First-principles data

Within DFT-PBEsol, Hf at the Ta position (Hf_{Ta}) in orthorhombic TaZrN3 (Pnma) (1 in 8) is found to have an energy of substitution of -0.03 eV. The (110) surface of Ca2La3Ir2 (C2/m) (11.2 Å film) was studied in SevenNet-0 (machine-learned potential), where its E_surf equals 0.62 J/m^2.